Computed values

We ran r2SCAN with semicore states on an O atom (bonded to 1 In, 1 Ga and 2 Zn at 1.88 to 2.25 Å) in amorphous InGaZnO_x (In/Ga/Zn molar ratio 2/1/1) (quenched structure 3, no defects) (remark: such values missed their lab check; a learned potential made the glass; the sign means little, as η is near 1) and found that its ¹⁷O quadrupole coupling constant (C_Q) is -2.49 MHz.
We ran HSE06 on r2SCAN geometries on an O atom (bonded to 3 In and 1 Zn; 3.53 Å from the defect) at an O vacancy holding two H (charge 0; as two H on metals; the missing O was bonded to 4 In; nearest metals In at 2.1 Å, In at 2.3 Å, In at 2.3 Å, In at 2.5 Å and Zn at 3.5 Å) in InGaZnO4 in a low-density amorphous state at 5.53 g/cm³ (remark: such values missed their lab check; a learned potential made the glass; the structure isn't a minimum in HSE06) and found that its ¹⁷O quadrupole coupling constant (C_Q) is 2.73 MHz.
When an O atom (bonded to 1 In, 1 Ga and 1 Zn; 2.98 Å from the defect) at an O vacancy holding one H (charge +1; as H on metal; the missing O was bonded to 1 In and 2 Ga; nearest metals Ga at 1.8 Å, In at 2.2 Å, Ga at 2.9 Å, Ga at 3.4 Å and Ga at 3.6 Å) in amorphous InGaZnO_x (In/Ga/Zn molar ratio 2/3/1) is calculated with LAK on r2SCAN geometries (remark: such values missed their lab check; a learned potential made the glass; includes a lasting rearrangement of the glass), the ¹⁷O quadrupole coupling constant (C_Q) is 4.02 MHz.